Calculated properties

formula	symmetry	case	theory	remark	result
amorphous multicomponent oxide with In, Ga and Zn cations in a mole ratio of 10:1:1	-	In atom (bonded to 5 O; 3.93 Å from the defect) at an O vacancy holding two H (charge +2; as one H on metal and a hydroxyl; the missing O was bonded to 2 In, 1 Ga and 1 Zn; nearest metals In at 2.1 Å, Zn at 2.2 Å, In at 2.2 Å, Ga at 2.4 Å and Ga at 3.7 Å)	DFT (r2SCAN)	not checked against measurements; a learned potential made the glass; without the cell's charged background, about 0.2 eV higher per unit of positive charge; with the core hole its sign may differ	initial-state In 1s binding-energy shift (relative to its element's mean in the defect-free film) 0.49 eV; initial-state In 1s binding-energy shift (relative to the same atom without the defect) 0.24 eV
the aqueous cleavage of the Si-O bond of SiF3-OSi(OH)3 (a cluster model of SiO2) by NH2O⁻	-	3 further explicit waters, etchant at 1 mol/L, associative path	LC-ωPBE-D3(BJ)/SMD//B3LYP-D4	this method missed its lab check; in ωB97M-V/SMD it lies below a neighboring minimum, so is no barrier from that side	Gibbs energy of the second transition state relative to the separated reactants (Si-O forms, 25 °C) -61.9 kJ/mol; Gibbs energy of the third transition state relative to the separated reactants (H transfer, 25 °C) -69.3 kJ/mol
first transition state in the aqueous cleavage of the In-O bond of In(OH)2(H2O)-OIn(OH)2(H2O) (a cluster model of In2O3) by H2O2 (keeping its O-O bond)	-	3 further explicit waters, etchant at 1 mol/L, a path on which the metal first binds the new group; at this point: In-O forms	ωB97M-V/SMD//B3LYP-D4	-	In-O Wiberg bond order (bond to the leaving group) 0.40; intrinsic atomic orbital charge on the central In 1.59 e; intrinsic atomic orbital charge on the leaving O -0.90 e; In-O Wiberg bond order (forming bond) 0.07
W	Im-3m	Mg on W's site at the top of the slip by 1/2[11-1] on (112)	RPBE on r²SCAN geometries	not checked against measurements	segregation energy (on the site nearest the fault plane, negative if bound) -0.467 eV
amorphous InGaZnO4 (cooled at 3 K/ps)	-	13 O atoms (those within 4 Å of the defect) at an O vacancy holding one H (charge +1; as H on metal; the missing O was bonded to 1 In, 1 Ga and 2 Zn; nearest metals Ga at 1.9 Å, Zn at 2.1 Å, Zn at 2.5 Å, In at 2.6 Å and Ga at 3.5 Å)	DFT (r2SCAN)	not checked against measurements; a learned potential made the glass; without the cell's charged background, about 0.2 eV higher per unit of positive charge	mean initial-state O 1s binding-energy shift (relative to the same atoms without the defect) 0.09 eV
ZnS	F-43m	slip by 1/6[11-2] on (111), in the glide set, under 3% compressive strain along the plane's normal, counting the work against that constant stress	PBEsol on r²SCAN geometries	not checked against measurements	unstable stacking fault energy (relaxed only along the normal) 932 mJ/m²; fault energy after the whole slip (relaxed only along the normal) 22.0 mJ/m²
gas-phase reaction SiH2(CH3)2 → SiH2CH3 + CH3	-	-	r²SCAN-D4//PBE0-D3(BJ)	not checked against measurements	reaction enthalpy at 298 K 347.4 kJ/mol
KPb2	P63/mmc	r2SCAN structure	LAK	-	ballistic conductance per area (across the (0001) plane) 0.303 ×10¹⁵ S/m²; ballistic conductance per area (across the (10-10) plane) 0.322 ×10¹⁵ S/m²; ballistic conductance per area (across the (11-20) plane) 0.342 ×10¹⁵ S/m²; ballistic conductance per area (across the (10-11) plane) 0.343 ×10¹⁵ S/m²